r2SCAN+D3(BJ)-ATM predicts that Sc3Ti3W2Zn4 (I4/mmm) has a density of states N(E) averaged over approximately E_F ± 0.4 eV of 0.882 states/eV per atom, a near-E_F spin polarization of 3.14 % and a maximum local spin moment of 1.159 μB.
DFT (LDA) gives Pd₄PtAg₄ (I4/mmm) a density of states N(E) averaged over approximately E_F ± 0.4 eV of 0.708 states/eV per atom.
optPBE-vdW predicts that Sn₂Ge₄SiC (Fmm2) has a density of states N(E) averaged over approximately E_F ± 0.4 eV of 0.102 states/eV per atom.
DFT (LDA) predicts that PbSi2 (P2/m) has a density of states N(E) averaged over approximately E_F ± 0.4 eV of 0.191 states/eV per atom.
vdW-DF-C09 predicts that WIn2AsO8 (Cmmm) (on the lattice of WIn2SbO8) has a density of states N(E) averaged over approximately E_F ± 0.4 eV of 0.115 states/eV per atom.
HSEsol gives Ca6AgAuGa4 (I4/mmm) a density of states N(E) averaged over approximately E_F ± 0.4 eV of 0.414 states/eV per atom.
DFT (LDA) predicts that ZrPdAuAl (Imm2) has a density of states N(E) averaged over approximately E_F ± 0.4 eV of 0.456 states/eV per atom.
DFT (r2SCAN) predicts that Ti2MoC2Si (P3m1) has a density of states N(E) averaged over approximately E_F ± 0.4 eV of 0.395 states/eV per atom.